DFT results

Ba$_3$Rh(CN)$_3$ (P6$_3$/m) by DFT (r2SCAN) → enthalpy of formation -0.7 eV atom⁻¹
Gd$_2$SnS$_5$ (Pbam) by hybrid DFT (HSE06) → calculated VBM–CBM gap 0.9 eV
BaAgSn$_3$ (I4mm) by DFT (r2SCAN) → elastic stiffness C11 66.4 GPa, elastic stiffness C12 44.8 GPa, elastic stiffness C13 35.9 GPa, elastic stiffness C33 76.7 GPa, elastic stiffness C44 27.2 GPa, elastic stiffness C66 17.6 GPa
CrMnPd$_4$Ga$_2$ (P4/mmm) by DFT (r2SCAN) → product of resistivity and electron mean free path along the least favourable axis 17.4 ×10⁻¹⁶ Ω m², spin polarisation of the current 54 %
YbRu$_2$ (P6$_3$/mmc) by DFT (r2SCAN) → average atomic basin volume of ytterbium from Bader analysis 14.4 Å^3, average atomic basin volume of ruthenium from Bader analysis 18.7 Å^3
CrNiPd$_2$ (P4/mmm) by DFT (r2SCAN) → Cr 3d contribution to N(E$_F$) in states per eV per Cr atom 1.13, Ni 3d contribution to N(E$_F$) in states per eV per Ni atom 1.28, Pd 4d contribution to N(E$_F$) in states per eV per Pd atom 0.58
Pd(BF$_4$)$_2$ (C2/m) by r²SCAN+rVV10 → net magnetization 0.0 μB per atom
RbHgTe (Imm2) by r²SCAN+rVV10 → EFG tensor eigenvalue V$_{zz}$ for Te -36.9 ×10²¹ V/m², Te-site field-gradient asymmetry parameter 0.43
C$_{30}$H$_{28}$N$_2$O$_{14}$Zn$_3$ (P$\bar{1}$) by r²SCAN+rVV10 → nearest-neighbour bond length d(H–O) 0.98 angstrom, nearest-neighbour bond length d(H–C) 1.08 angstrom, nearest-neighbour bond length d(C–O) 1.26 angstrom, nearest-neighbour bond length d(N–C) 1.35 angstrom, C–C nearest-neighbor distance 1.37 angstrom, nearest-neighbour bond length d(Zn–O) 1.98 angstrom
ZrSi$_2$O$_6$ (C2/c) by hybrid DFT (HSE06) → calculated VBM–CBM gap 6.8 eV
YPt$_9$Sn$_2$ (P4/mmm) by DFT (r2SCAN) → number of electrons in occupied 5p states per Sn atom 2.5, occupied Sn 5p band centre relative to E$_F$ -5.31 eV
PuCaLi$_2$S$_4$ (No. 119) by DFT (r2SCAN) → calculated smallest direct gap 0.97 eV, bandgap calculated with spin–orbit coupling (SOC) 0.82 eV
Pd7GeSb2 (I4/mmm) by DFT (r2SCAN) → EFG tensor eigenvalue V$_{zz}$ for Ge -1.34 ×10²¹ V/m², Ge-site field-gradient asymmetry parameter 0.00, magnitude of e²qQ/h at the Ge site 6.34 MHz, maximum germanium nuclear quadrupole resonance (NQR) frequency 1.06 MHz, EFG tensor eigenvalue V$_{zz}$ for Sb -10.5 ×10²¹ V/m², Sb-site field-gradient asymmetry parameter 0.00
Er$_3$CuSnS$_7$ (P6$_3$) by hybrid DFT (HSE06) (remark: 4f levels left out) → calculated VBM–CBM gap 2.5 eV
ZrTa$_2$Co$_9$ (R$\bar{3}$m) by DFT (r2SCAN) → absolute local spin moment on Zr including SOC 0.38 μ_B, absolute local spin moment on Co including SOC 1.66 μ_B, total m$_s$ (with SOC) 13.13 μB per formula unit
Y$_4$PtTe$_2$Se (P2/m) by r²SCAN+rVV10 → perceptual lightness L* 58, CIELAB a* (+ red, − green) 0.00, CIELAB yellow-blue coordinate b* -2, C*$_{ab}$ 2